Relaxed structures from a DFT study of SiH2CH3 adsorbed on Si-terminated NbSi2(10-12) precovered with 7.8 CH3O per nm²

They can include metastable forms and reference structures, such as a clean host or a free molecule. Learned potentials proposed many of the starting structures, and made any amorphous part.

A slab (C13H41Nb27O12Si61), relaxed in rev-vdW-DF2 with the first 45 atoms held:
154
Lattice="14.3393 0 0 -4.658 10.7008 0 0 0 25" pbc="T T F"
Si 10.837 1.617 6
Si 6.56 2.243 6.037
Si -0.275 5.184 6
Si 9.787 5.81 6.037
Si 2.952 8.751 6
Si -1.325 9.377 6.037
Si 13.782 0.504 6.487
Si 2.67 4.071 6.487
Si 5.897 7.638 6.487
Nb 8.364 0.541 6.881
Si 4.105 1.081 6.863
Nb 11.592 4.108 6.881
Si 7.332 4.648 6.863
Nb 0.479 7.674 6.881
Si 10.559 8.215 6.863
Nb 0.284 2.986 7.313
Nb 3.511 6.553 7.313
Nb 6.738 10.12 7.313
Nb 1.702 0.082 7.744
Nb 4.929 3.648 7.744
Nb 8.156 7.215 7.744
Si 9.119 3.031 7.763
Si -1.993 6.598 7.763
Si 1.234 10.165 7.763
Si 12.238 1.901 8.138
Si 1.126 5.468 8.138
Si 4.353 9.035 8.138
Si 6.803 2.023 8.588
Si 2.526 2.649 8.626
Si 10.03 5.59 8.588
Si 5.753 6.216 8.626
Si -1.082 9.157 8.588
Si 8.981 9.783 8.626
Si 9.748 0.911 9.076
Si -1.364 4.478 9.076
Si 1.863 8.045 9.076
Nb 4.331 0.947 9.47
Si 0.071 1.487 9.451
Nb 7.558 4.514 9.47
Si 3.298 5.054 9.451
Nb 10.785 8.081 9.47
Si 6.525 8.621 9.451
Nb 10.589 3.393 9.901
Nb -0.523 6.96 9.901
Nb 2.704 10.526 9.901
Nb 12.02 0.492 10.301
Si 5.092 3.429 10.312
Nb 0.904 4.069 10.312
Si 8.307 7.011 10.327
Nb 4.13 7.635 10.307
Si -2.801 10.561 10.325
Si 8.225 2.278 10.682
Si 11.453 5.85 10.703
Si 0.338 9.415 10.69
Si 2.718 2.443 11.219
Si 12.82 3.048 11.235
Si 5.928 5.991 11.219
Si 1.692 6.611 11.246
Si 9.221 9.607 11.275
Si 4.948 10.179 11.261
Si 5.734 1.338 11.704
Si 8.981 4.878 11.696
Si -2.179 8.5 11.751
Nb 0.311 1.392 11.984
Nb 3.514 4.958 11.984
Si 10.408 1.865 12.075
Si -0.714 5.446 12.101
Si 2.527 9.019 12.082
Nb 6.792 8.526 12.163
Nb 3.392 0.236 12.356
Nb 6.598 3.759 12.38
Nb 9.784 7.333 12.429
Si 12.11 0.407 12.916
Nb 7.958 0.829 12.861
Nb 11.202 4.38 12.861
Si 4.166 7.407 12.902
Nb 0.069 7.949 12.865
Si 0.95 3.903 12.953
Si 4.237 2.794 13.1
Si 7.428 6.214 13.101
Si -3.562 10.029 13.348
Si 8.873 3.134 13.434
Si 0.973 10.268 13.442
Si -2.295 6.717 13.476
Si 13.471 1.987 14.116
Si 2.283 5.508 14.117
Si 5.306 9.043 14.162
O 3.705 1.647 14.279
O 6.844 5.1 14.31
H 9.762 7.684 14.263
Si 8.292 8.511 14.354
O 12.45 3.357 14.515
O 1.333 6.93 14.528
O 4.533 10.556 14.527
O 6.539 0.38 14.659
O 9.731 3.984 14.651
O -1.361 7.55 14.657
H 8.892 9.872 14.685
O -2.932 9.939 14.911
H 10.465 1.394 15.116
H 2.671 8.421 15.107
H -0.688 4.919 15.177
H 1.926 2.09 15.278
H 5.161 4.442 15.316
H 5.393 6.208 15.345
C 5.907 5.24 15.394
C 2.985 1.887 15.493
C 1.847 7.83 15.532
C 9.718 0.714 15.557
C -1.475 4.253 15.562
O -0.444 1.557 15.687
O 2.766 5.056 15.669
O 5.534 8.506 15.733
H 6.017 2.014 15.833
H 1.039 8.509 15.833
C 6.155 0.923 15.917
H 11.991 4.841 15.867
H 8.887 1.294 15.98
H 3.439 2.738 16.018
C 9.434 4.228 16.019
H 3.049 0.981 16.108
C -1.259 7.415 16.066
C 8.135 7.803 16.137
H 8.399 3.923 16.241
H 9.541 5.304 16.227
H 7.46 6.947 16.201
C -3.41 9.692 16.209
H 10.198 0.12 16.346
H 5.215 0.463 16.257
H 6.452 5.155 16.35
H -0.439 6.734 16.335
H -1.08 3.699 16.425
H 2.21 7.268 16.401
H -3.582 8.618 16.374
H -4.341 10.232 16.411
H 1.299 3.831 16.518
H -2.201 7.023 16.48
H 9.13 7.491 16.484
H -1.066 8.408 16.499
H 12.569 0.226 16.585
H 6.945 0.707 16.655
C 12.96 1.251 16.712
H 12.101 1.944 16.718
H 10.124 3.657 16.664
C 1.892 4.733 16.742
H 7.759 8.578 16.82
H 3.904 9.239 16.838
C 4.747 8.529 16.902
H -2.649 10.03 16.935
H 1.191 5.555 16.974
H 4.342 7.522 17.102
H 2.506 4.542 17.637
H 13.475 1.318 17.685
H 5.384 8.82 17.756

A slab (C13H41Nb27O12Si61), relaxed in rev-vdW-DF2 with the first 45 atoms held:
154
Lattice="14.3393 0 0 -4.658 10.7008 0 0 0 25" pbc="T T F"
Si 10.837 1.617 6
Si 6.56 2.243 6.037
Si -0.275 5.184 6
Si 9.787 5.81 6.037
Si 2.952 8.751 6
Si -1.325 9.377 6.037
Si 13.782 0.504 6.487
Si 2.67 4.071 6.487
Si 5.897 7.638 6.487
Nb 8.364 0.541 6.881
Si 4.105 1.081 6.863
Nb 11.592 4.108 6.881
Si 7.332 4.648 6.863
Nb 0.479 7.674 6.881
Si 10.559 8.215 6.863
Nb 0.284 2.986 7.313
Nb 3.511 6.553 7.313
Nb 6.738 10.12 7.313
Nb 1.702 0.082 7.744
Nb 4.929 3.648 7.744
Nb 8.156 7.215 7.744
Si 9.119 3.031 7.763
Si -1.993 6.598 7.763
Si 1.234 10.165 7.763
Si 12.238 1.901 8.138
Si 1.126 5.468 8.138
Si 4.353 9.035 8.138
Si 6.803 2.023 8.588
Si 2.526 2.649 8.626
Si 10.03 5.59 8.588
Si 5.753 6.216 8.626
Si -1.082 9.157 8.588
Si 8.981 9.783 8.626
Si 9.748 0.911 9.076
Si -1.364 4.478 9.076
Si 1.863 8.045 9.076
Nb 4.331 0.947 9.47
Si 0.071 1.487 9.451
Nb 7.558 4.514 9.47
Si 3.298 5.054 9.451
Nb 10.785 8.081 9.47
Si 6.525 8.621 9.451
Nb 10.589 3.393 9.901
Nb -0.523 6.96 9.901
Nb 2.704 10.526 9.901
Nb 12.024 0.49 10.305
Si 5.093 3.429 10.311
Nb 0.905 4.068 10.311
Si 8.303 7.011 10.319
Nb 4.13 7.634 10.308
Si -2.8 10.566 10.333
Si 8.225 2.276 10.685
Si 11.455 5.849 10.693
Si 0.333 9.415 10.688
Si 2.72 2.444 11.223
Si 12.821 3.046 11.232
Si 5.928 5.996 11.223
Si 1.692 6.611 11.244
Si 9.244 9.616 11.299
Si 4.949 10.179 11.259
Si 5.74 1.339 11.703
Si 8.978 4.874 11.69
Si -2.188 8.516 11.758
Nb 0.312 1.397 11.996
Nb 3.515 4.963 11.985
Si 10.406 1.866 12.077
Si -0.715 5.444 12.094
Si 2.523 9.014 12.075
Nb 6.8 8.529 12.151
Nb 3.394 0.238 12.367
Nb 6.6 3.763 12.376
Nb 9.787 7.316 12.402
Si 12.113 0.42 12.921
Nb 7.963 0.821 12.865
Nb 11.199 4.381 12.851
Si 4.158 7.41 12.909
Nb 0.065 7.949 12.859
Si 0.95 3.908 12.952
Si 4.25 2.803 13.096
Si 7.436 6.22 13.099
Si 8.871 3.131 13.437
Si -2.301 6.718 13.449
Si -3.546 10.091 13.444
Si 0.977 10.263 13.435
Si -0.881 2.027 14.109
Si 2.274 5.513 14.117
H 9.809 7.71 14.214
Si 5.333 9.008 14.17
O 3.738 1.65 14.276
O 6.873 5.108 14.323
Si 8.335 8.53 14.304
O 12.444 3.401 14.508
O 1.319 6.928 14.524
O 4.525 10.507 14.536
O 9.724 3.991 14.649
O -1.355 7.519 14.628
H 8.949 9.908 14.578
O 6.535 0.372 14.655
O -2.981 9.862 15.036
H 5.088 5.92 15.071
H 10.466 1.323 15.162
H -0.702 4.97 15.177
H 2.616 8.437 15.153
H 1.963 2.044 15.297
C 5.9 5.246 15.371
C 3.036 1.896 15.497
C 1.79 7.826 15.549
C 9.686 0.665 15.578
C -1.488 4.299 15.559
H 5.474 4.251 15.564
O -0.466 1.606 15.682
O 2.747 5.059 15.673
O 5.622 8.479 15.733
H 0.961 8.485 15.834
H 11.974 4.884 15.861
C 6.175 0.818 15.955
H 8.852 1.272 15.954
H 6.067 1.916 15.96
H 3.456 2.786 15.984
C 9.435 4.222 16.021
C -1.411 7.547 16.042
H 3.163 1.014 16.138
H 7.748 6.892 16.148
C 8.279 7.848 16.1
H 8.388 3.957 16.238
H 9.586 5.289 16.248
H 5.223 0.36 16.263
H 6.384 5.628 16.284
H 9.73 9.893 16.338
C -3.523 10.019 16.333
H 10.114 0.068 16.396
H -1.096 3.742 16.421
H -2.425 7.283 16.382
H 2.139 7.264 16.425
H 9.313 7.686 16.439
H -1.173 8.565 16.384
H 12.502 0.272 16.506
H 1.326 3.793 16.54
H -0.688 6.835 16.473
H 1.356 0.318 16.737
H 6.96 0.523 16.671
C 12.936 1.269 16.692
H 10.102 3.613 16.656
C 1.847 4.746 16.729
H 12.105 1.994 16.751
H 7.784 8.547 16.787
H 1.08 5.528 16.872
H 4.333 7.336 16.883
C 4.79 8.34 16.863
H 3.98 9.092 16.892
H -3.087 9.264 17.005
H 13.459 1.254 17.663
H 2.43 4.657 17.66
H 5.41 8.46 17.769

A slab (C13H41Nb27O12Si61), relaxed in rev-vdW-DF2 with the first 45 atoms held:
154
Lattice="14.3393 0 0 -4.658 10.7008 0 0 0 25" pbc="T T F"
Si 10.837 1.617 6
Si 6.56 2.243 6.037
Si -0.275 5.184 6
Si 9.787 5.81 6.037
Si 2.952 8.751 6
Si -1.325 9.377 6.037
Si 13.782 0.504 6.487
Si 2.67 4.071 6.487
Si 5.897 7.638 6.487
Nb 8.364 0.541 6.881
Si 4.105 1.081 6.863
Nb 11.592 4.108 6.881
Si 7.332 4.648 6.863
Nb 0.479 7.674 6.881
Si 10.559 8.215 6.863
Nb 0.284 2.986 7.313
Nb 3.511 6.553 7.313
Nb 6.738 10.12 7.313
Nb 1.702 0.082 7.744
Nb 4.929 3.648 7.744
Nb 8.156 7.215 7.744
Si 9.119 3.031 7.763
Si -1.993 6.598 7.763
Si 1.234 10.165 7.763
Si 12.238 1.901 8.138
Si 1.126 5.468 8.138
Si 4.353 9.035 8.138
Si 6.803 2.023 8.588
Si 2.526 2.649 8.626
Si 10.03 5.59 8.588
Si 5.753 6.216 8.626
Si -1.082 9.157 8.588
Si 8.981 9.783 8.626
Si 9.748 0.911 9.076
Si -1.364 4.478 9.076
Si 1.863 8.045 9.076
Nb 4.331 0.947 9.47
Si 0.071 1.487 9.451
Nb 7.558 4.514 9.47
Si 3.298 5.054 9.451
Nb 10.785 8.081 9.47
Si 6.525 8.621 9.451
Nb 10.589 3.393 9.901
Nb -0.523 6.96 9.901
Nb 2.704 10.526 9.901
Nb 12.008 0.485 10.294
Si 5.075 3.442 10.318
Nb 0.905 4.063 10.307
Si 8.327 7 10.323
Nb 4.137 7.629 10.323
Si -2.801 10.567 10.309
Si 8.217 2.279 10.699
Si 11.447 5.853 10.707
Si 0.341 9.405 10.697
Si 12.8 3.033 11.248
Si 5.989 6.019 11.193
Si 9.203 9.566 11.24
Si 4.917 10.196 11.236
Si 2.689 2.438 11.294
Si 1.727 6.606 11.276
Si 5.737 1.302 11.694
Si 8.971 4.896 11.71
Si -2.213 8.486 11.757
Nb 6.76 8.556 11.926
Nb 0.261 1.35 11.978
Si 10.395 1.882 12.101
Si -0.704 5.452 12.086
Si 2.517 9.012 12.108
Nb 3.613 4.988 12.191
Nb 3.362 0.168 12.368
Nb 6.55 3.755 12.396
Nb 9.786 7.345 12.44
Si 12.024 0.312 12.921
Nb 7.961 0.829 12.865
Si 0.911 3.778 12.88
Nb 11.186 4.376 12.88
Nb 0.083 7.952 12.87
Si 4.272 7.578 12.956
Si 7.428 6.409 13.116
Si 4.216 2.625 13.181
Si -3.611 10.075 13.367
Si 8.813 3.166 13.469
Si -2.254 6.71 13.466
Si 0.96 10.289 13.479
Si 13.383 1.829 14.118
Si 5.642 9.208 14.081
Si 2.013 5.388 14.18
O 9.939 8.811 14.234
H 6.384 3.793 14.294
Si 5.184 4.966 14.329
O -2.294 10.496 14.438
O 12.408 3.243 14.532
O 1.323 6.962 14.512
O 4.558 10.515 14.521
O 6.503 0.507 14.647
H 4.003 2.318 14.643
O 9.681 4.061 14.686
O 6.587 6.192 14.739
O -1.412 7.624 14.679
H 10.477 1.331 15.184
H -0.52 4.624 15.22
H 2.773 8.268 15.237
H 1.66 2.871 15.465
C 9.636 0.724 15.554
C -1.434 4.117 15.564
H 8.462 6.374 15.573
C 1.859 7.762 15.588
C 9.601 8.722 15.619
O 6.175 8.83 15.638
O -0.529 1.312 15.667
H 8.506 8.665 15.716
C 2.507 0.205 15.791
H 8.787 1.371 15.788
O 1.921 4.92 15.806
H 12.133 4.865 15.766
H 3.36 0.895 15.863
C 7.472 5.994 15.856
H 1.108 8.515 15.857
C 6.349 0.673 16.048
H 10.064 7.815 16.043
H 1.6 0.726 16.132
C 9.812 3.845 16.084
H 7.555 4.925 16.076
C -1.265 7.347 16.068
H 4.395 3.585 16.215
C 4.827 4.59 16.16
H -0.493 6.584 16.249
H 9.972 9.602 16.157
H 6.478 1.74 16.299
H 10.634 3.15 16.306
C 1.774 3.596 16.287
H 12.329 0.054 16.437
H 5.342 0.354 16.361
H -1.962 10.03 16.433
H 9.951 0.183 16.458
H 8.88 3.431 16.501
H -1.216 3.554 16.484
H -2.226 7.005 16.487
H 2.077 7.122 16.457
H 4.958 7.362 16.485
H 7.096 0.073 16.594
H 10.019 4.812 16.572
H 4.101 5.291 16.592
H -0.971 8.275 16.58
C 12.913 0.948 16.709
H 7.092 6.538 16.73
C 5.295 8.396 16.664
H 4.394 9.031 16.743
H 5.734 4.587 16.775
H 2.642 3.307 16.898
H 0.879 3.539 16.926
H 12.208 1.762 16.956
H 13.509 0.729 17.611
H 5.834 8.438 17.626

A slab (C13H41Nb27O12Si61), relaxed in rev-vdW-DF2 with the first 45 atoms held:
154
Lattice="14.3393 0 0 -4.658 10.7008 0 0 0 25" pbc="T T F"
Si 10.837 1.617 6
Si 6.56 2.243 6.037
Si -0.275 5.184 6
Si 9.787 5.81 6.037
Si 2.952 8.751 6
Si -1.325 9.377 6.037
Si 13.782 0.504 6.487
Si 2.67 4.071 6.487
Si 5.897 7.638 6.487
Nb 8.364 0.541 6.881
Si 4.105 1.081 6.863
Nb 11.592 4.108 6.881
Si 7.332 4.648 6.863
Nb 0.479 7.674 6.881
Si 10.559 8.215 6.863
Nb 0.284 2.986 7.313
Nb 3.511 6.553 7.313
Nb 6.738 10.12 7.313
Nb 1.702 0.082 7.744
Nb 4.929 3.648 7.744
Nb 8.156 7.215 7.744
Si 9.119 3.031 7.763
Si -1.993 6.598 7.763
Si 1.234 10.165 7.763
Si 12.238 1.901 8.138
Si 1.126 5.468 8.138
Si 4.353 9.035 8.138
Si 6.803 2.023 8.588
Si 2.526 2.649 8.626
Si 10.03 5.59 8.588
Si 5.753 6.216 8.626
Si -1.082 9.157 8.588
Si 8.981 9.783 8.626
Si 9.748 0.911 9.076
Si -1.364 4.478 9.076
Si 1.863 8.045 9.076
Nb 4.331 0.947 9.47
Si 0.071 1.487 9.451
Nb 7.558 4.514 9.47
Si 3.298 5.054 9.451
Nb 10.785 8.081 9.47
Si 6.525 8.621 9.451
Nb 10.589 3.393 9.901
Nb -0.523 6.96 9.901
Nb 2.704 10.526 9.901
Nb 12.02 0.492 10.301
Si 5.093 3.428 10.312
Nb 0.904 4.069 10.312
Si 8.307 7.011 10.328
Nb 4.13 7.635 10.305
Si -2.8 10.56 10.325
Si 8.225 2.278 10.683
Si 11.452 5.85 10.704
Si 0.337 9.415 10.69
Si 2.719 2.442 11.22
Si 12.821 3.047 11.235
Si 5.928 5.991 11.219
Si 1.692 6.61 11.246
Si 9.222 9.606 11.271
Si 4.948 10.179 11.261
Si 5.734 1.338 11.705
Si 8.98 4.879 11.697
Si -2.179 8.499 11.751
Nb 0.311 1.391 11.983
Nb 3.514 4.957 11.983
Si 10.407 1.865 12.076
Si -0.714 5.446 12.101
Si 2.526 9.019 12.081
Nb 6.793 8.527 12.163
Nb 3.392 0.236 12.358
Nb 6.598 3.76 12.38
Nb 9.783 7.333 12.432
Si 12.113 0.41 12.916
Nb 7.958 0.828 12.861
Nb 11.202 4.379 12.861
Si 4.163 7.405 12.898
Nb 0.07 7.948 12.865
Si 0.951 3.904 12.952
Si 4.238 2.794 13.102
Si 7.428 6.217 13.102
Si -3.568 10.025 13.348
Si 8.873 3.133 13.435
Si 0.973 10.267 13.442
Si -2.295 6.715 13.477
Si -0.864 1.989 14.115
Si 2.285 5.506 14.118
Si 5.299 9.038 14.161
O 3.706 1.647 14.281
O 6.848 5.1 14.312
H 9.748 7.662 14.271
Si 8.299 8.53 14.344
O 12.455 3.358 14.512
O 1.334 6.928 14.527
O 4.534 10.554 14.529
O 6.539 0.379 14.658
O 9.743 3.968 14.655
O -1.361 7.548 14.659
H 8.926 9.887 14.659
O -2.916 9.943 14.905
H 10.47 1.389 15.117
H 2.672 8.421 15.104
H -0.686 4.922 15.177
H 1.927 2.083 15.284
H 5.338 6.171 15.303
H 5.213 4.394 15.359
C 5.91 5.24 15.395
C 2.989 1.888 15.496
C 1.848 7.83 15.53
C 9.725 0.709 15.558
C -1.473 4.255 15.561
O -0.437 1.56 15.686
O 2.77 5.056 15.669
O 5.515 8.488 15.728
H 6.024 2.002 15.849
H 1.041 8.508 15.831
C 6.16 0.91 15.922
H 11.991 4.841 15.863
H 8.897 1.289 15.987
H 3.439 2.745 16.015
C 9.416 4.273 16.005
H 3.061 0.987 16.116
C -1.255 7.41 16.066
C 8.128 7.854 16.137
H 8.386 3.954 16.226
H 9.496 5.36 16.163
H 7.458 6.993 16.203
C -3.39 9.697 16.205
H 10.207 0.111 16.344
H 5.218 0.45 16.259
H -0.436 6.727 16.332
H -1.079 3.701 16.424
H 6.461 5.233 16.351
H 2.213 7.268 16.399
H -3.561 8.624 16.372
H -4.321 10.238 16.408
H 1.297 3.835 16.516
H -2.197 7.02 16.482
H 9.121 7.557 16.503
H -1.058 8.401 16.501
H 12.58 0.23 16.589
H 6.95 0.685 16.657
C 12.968 1.256 16.712
H 12.107 1.946 16.715
H 10.109 3.748 16.684
C 1.897 4.732 16.743
H 7.734 8.633 16.805
H 3.898 9.236 16.843
C 4.741 8.525 16.904
H -2.627 10.037 16.928
H 1.202 5.558 16.982
H 4.335 7.52 17.116
H 2.511 4.533 17.636
H 13.482 1.329 17.684
H 5.387 8.82 17.75

A slab (C13H41Nb27O12Si61), relaxed in rev-vdW-DF2 with the first 45 atoms held:
154
Lattice="14.3393 0 0 -4.658 10.7008 0 0 0 25" pbc="T T F"
Si 10.837 1.617 6
Si 6.56 2.243 6.037
Si -0.275 5.184 6
Si 9.787 5.81 6.037
Si 2.952 8.751 6
Si -1.325 9.377 6.037
Si 13.782 0.504 6.487
Si 2.67 4.071 6.487
Si 5.897 7.638 6.487
Nb 8.364 0.541 6.881
Si 4.105 1.081 6.863
Nb 11.592 4.108 6.881
Si 7.332 4.648 6.863
Nb 0.479 7.674 6.881
Si 10.559 8.215 6.863
Nb 0.284 2.986 7.313
Nb 3.511 6.553 7.313
Nb 6.738 10.12 7.313
Nb 1.702 0.082 7.744
Nb 4.929 3.648 7.744
Nb 8.156 7.215 7.744
Si 9.119 3.031 7.763
Si -1.993 6.598 7.763
Si 1.234 10.165 7.763
Si 12.238 1.901 8.138
Si 1.126 5.468 8.138
Si 4.353 9.035 8.138
Si 6.803 2.023 8.588
Si 2.526 2.649 8.626
Si 10.03 5.59 8.588
Si 5.753 6.216 8.626
Si -1.082 9.157 8.588
Si 8.981 9.783 8.626
Si 9.748 0.911 9.076
Si -1.364 4.478 9.076
Si 1.863 8.045 9.076
Nb 4.331 0.947 9.47
Si 0.071 1.487 9.451
Nb 7.558 4.514 9.47
Si 3.298 5.054 9.451
Nb 10.785 8.081 9.47
Si 6.525 8.621 9.451
Nb 10.589 3.393 9.901
Nb -0.523 6.96 9.901
Nb 2.704 10.526 9.901
Nb 12.014 0.5 10.317
Si 5.084 3.434 10.325
Nb 0.903 4.054 10.305
Si 8.313 7.006 10.321
Nb 4.121 7.628 10.294
Si -2.812 10.555 10.317
Si 8.225 2.285 10.697
Si 11.441 5.85 10.706
Si 0.347 9.415 10.699
Si 5.964 6.016 11.23
Si 1.699 6.607 11.24
Si 9.155 9.556 11.213
Si 4.924 10.173 11.248
Si 2.736 2.465 11.297
Si 12.826 3.034 11.26
Si 5.714 1.362 11.744
Si 8.915 4.939 11.746
Si -2.114 8.423 11.659
Nb 3.531 4.957 11.977
Nb 6.738 8.498 11.982
Nb 0.331 1.365 12.107
Si 10.421 1.873 12.094
Si -0.721 5.443 12.098
Si 2.519 9.007 12.103
Nb 3.33 0.198 12.396
Nb 6.592 3.804 12.383
Nb 9.824 7.337 12.431
Si 12.073 0.245 12.928
Nb 7.959 0.808 12.87
Si 0.96 3.93 12.923
Nb 11.186 4.394 12.865
Si 4.17 7.439 12.929
Nb 0.09 7.942 12.872
Si -3.674 9.69 13.087
Si 4.292 2.858 13.303
Si 8.852 3.132 13.44
Si 7.469 6.473 13.356
Si -2.256 6.737 13.496
Si 0.933 10.286 13.478
Si 13.223 1.911 14.124
Si 2.338 5.49 14.123
Si 5.511 9.017 14.114
H 3.266 0.726 14.194
O 6.67 5.215 14.217
Si 1.667 1.083 14.434
O 12.355 3.367 14.53
O 8.817 6.775 14.464
O 1.343 6.89 14.52
O 4.566 10.448 14.529
O 9.703 4.025 14.633
O 6.508 0.443 14.663
O -1.372 7.64 14.683
O 4.706 2.786 14.923
H 1.985 2.449 14.99
H 10.563 1.228 15.138
H 2.641 8.4 15.129
H -0.62 4.775 15.223
H 8.47 8.69 15.235
C 9.73 0.635 15.546
C 8.884 7.714 15.537
C 1.826 7.786 15.541
C -1.493 4.211 15.59
C 6.218 5.185 15.576
H 5.125 5.304 15.606
O 13.642 1.485 15.697
O 2.759 5.042 15.688
O 5.966 8.522 15.659
H 8.92 1.31 15.845
H 9.945 7.841 15.801
H 0.994 8.429 15.844
H 12.044 4.905 15.862
C 1.606 0.013 16.03
C 9.586 4.079 16.046
H 6.47 4.205 16.006
C 6.63 0.259 16.066
H 6.712 5.985 16.143
C -1.36 7.496 16.096
H -3.9 10.019 16.057
H -2.125 10.132 16.111
H 4.07 1.24 16.162
C 4.27 2.324 16.171
H 2.783 10.257 16.302
H 10.082 0.065 16.417
H 8.588 3.731 16.355
H 9.715 5.123 16.372
H -0.651 6.715 16.412
H 2.201 7.227 16.41
H 8.322 7.341 16.41
H 6.847 1.234 16.528
H 3.358 2.839 16.494
H 10.351 3.444 16.524
H -1.2 3.607 16.461
H -2.369 7.24 16.459
H 4.524 7.282 16.521
H -1.062 8.454 16.549
H 1.029 10.575 16.483
H 7.754 10.685 16.46
H 1.358 3.774 16.568
C 12.85 0.957 16.743
C 1.839 4.754 16.733
C 5.102 8.196 16.737
H 1.045 5.516 16.816
H 1.53 0.686 16.899
H 5.064 2.526 16.912
H 12.029 1.644 17.023
H 4.39 9.009 16.966
H 13.497 0.813 17.623
H 5.723 8.021 17.631
H 2.396 4.728 17.684

A slab (C12H36Nb27O12Si60), relaxed in rev-vdW-DF2 with the first 45 atoms held:
147
Lattice="14.3393 0 0 -4.658 10.7008 0 0 0 25" pbc="T T F"
Si 10.837 1.617 6
Si 6.56 2.243 6.037
Si -0.275 5.184 6
Si 9.787 5.81 6.037
Si 2.952 8.751 6
Si -1.325 9.377 6.037
Si 13.782 0.504 6.487
Si 2.67 4.071 6.487
Si 5.897 7.638 6.487
Nb 8.364 0.541 6.881
Si 4.105 1.081 6.863
Nb 11.592 4.108 6.881
Si 7.332 4.648 6.863
Nb 0.479 7.674 6.881
Si 10.559 8.215 6.863
Nb 0.284 2.986 7.313
Nb 3.511 6.553 7.313
Nb 6.738 10.12 7.313
Nb 1.702 0.082 7.744
Nb 4.929 3.648 7.744
Nb 8.156 7.215 7.744
Si 9.119 3.031 7.763
Si -1.993 6.598 7.763
Si 1.234 10.165 7.763
Si 12.238 1.901 8.138
Si 1.126 5.468 8.138
Si 4.353 9.035 8.138
Si 6.803 2.023 8.588
Si 2.526 2.649 8.626
Si 10.03 5.59 8.588
Si 5.753 6.216 8.626
Si -1.082 9.157 8.588
Si 8.981 9.783 8.626
Si 9.748 0.911 9.076
Si -1.364 4.478 9.076
Si 1.863 8.045 9.076
Nb 4.331 0.947 9.47
Si 0.071 1.487 9.451
Nb 7.558 4.514 9.47
Si 3.298 5.054 9.451
Nb 10.785 8.081 9.47
Si 6.525 8.621 9.451
Nb 10.589 3.393 9.901
Nb -0.523 6.96 9.901
Nb 2.704 10.526 9.901
Nb 12.019 0.501 10.309
Si 5.098 3.434 10.323
Nb 0.907 4.068 10.309
Si 8.325 7.001 10.323
Nb 4.134 7.635 10.309
Si -2.788 10.568 10.323
Si 8.224 2.286 10.696
Si 11.451 5.853 10.695
Si 0.339 9.42 10.696
Si 2.727 2.449 11.239
Si 12.816 3.059 11.246
Si 5.954 6.015 11.239
Si 1.703 6.626 11.247
Si 9.181 9.582 11.239
Si 4.93 10.192 11.246
Si 5.727 1.355 11.723
Si 8.954 4.921 11.723
Si -2.158 8.489 11.723
Nb 0.302 1.407 11.99
Nb 3.529 4.974 11.989
Nb 6.757 8.541 11.99
Si 10.418 1.875 12.094
Si -0.694 5.442 12.094
Si 2.533 9.009 12.095
Nb 3.366 0.224 12.413
Nb 6.593 3.79 12.413
Nb 9.82 7.357 12.413
Si 12.082 0.34 12.948
Nb 7.963 0.827 12.873
Si 0.969 3.906 12.948
Nb 11.19 4.394 12.873
Si 4.197 7.473 12.949
Nb 0.077 7.961 12.873
Si 4.232 2.814 13.14
Si 7.459 6.381 13.139
Si -3.653 9.948 13.14
Si 8.87 3.143 13.442
Si -2.243 6.71 13.442
Si 0.985 10.278 13.442
Si 13.421 1.949 14.123
Si 2.307 5.516 14.123
Si 5.536 9.082 14.124
O 3.662 1.63 14.288
O 6.891 5.197 14.288
O 10.117 8.763 14.288
O 12.473 3.364 14.531
O 1.359 6.931 14.53
O 4.589 10.497 14.531
O 6.551 0.354 14.687
O 9.778 3.921 14.686
O -1.337 7.488 14.687
H 10.438 1.392 15.168
H 1.871 2.234 15.175
H -0.672 4.957 15.168
H 5.097 5.789 15.178
H 2.552 8.522 15.172
H 8.33 9.387 15.171
C 9.303 8.958 15.449
C 2.852 1.823 15.451
C 6.083 5.388 15.453
C 9.699 0.685 15.575
C -1.414 4.253 15.575
C 1.807 7.819 15.576
O -0.459 1.455 15.669
O 2.766 5.024 15.67
O 5.993 8.589 15.671
H 5.958 2.01 15.797
H 9.191 5.574 15.805
H -1.925 9.141 15.806
H 2.698 0.838 15.921
C 6.115 0.925 15.916
H 8.829 1.241 15.949
H 5.939 4.404 15.929
C 9.344 4.487 15.918
H 12.056 4.812 15.946
H 9.13 7.972 15.908
C -1.775 8.054 15.919
H 0.937 8.379 15.942
H 3.366 2.503 16.147
H 6.594 6.076 16.144
H 5.171 0.457 16.238
H 8.399 4.021 16.238
H -2.723 7.59 16.234
H 9.824 9.624 16.154
H 10.16 0.118 16.395
H -0.956 3.687 16.397
H 2.26 7.252 16.4
H 12.573 0.223 16.728
H 6.883 0.744 16.685
H 1.452 3.789 16.716
H 10.112 4.301 16.686
H 4.665 7.358 16.705
H -1.01 7.864 16.689
C 12.99 1.244 16.758
H 12.145 1.953 16.756
C 1.874 4.807 16.756
H 1.032 5.521 16.759
C 5.097 8.372 16.754
H 4.262 9.094 16.763
H 13.553 1.37 17.697
H 2.437 4.922 17.697
H 5.66 8.472 17.697
